## NdSBr in No. 14
r2SCAN+rVV10 results
remark: 4f levels left out
bandgap pressure coefficient αP: -56.7 meV/GPa
theoretical V(dE_g/dV): 2.43 eV
bulk modulus of elasticity: 42.9 GPa

## C3H9Li2NO7S in No. 2
r2SCAN+rVV10 results
mean Li Bader volume: 3.0 Å3
mean C Bader volume: 7.3 Å3
mean O Bader volume: 16.9 Å3
mean N Bader volume: 12.0 Å3
mean H Bader volume: 4.1 Å3
mean S Bader volume: 3.5 Å3

## NpAm6O12 in No. 148
r2SCAN results
mean atomic volume: 15 Å^3/atom

## RbTb2CuS4 in Cmcm
r2SCAN shifted to the HSE06 gap results
index of refraction for a-polarized light (589 nm): 2.53
n (E ∥ b, λ = 589 nm): 2.45
index of refraction for c-polarized light (589 nm): 2.60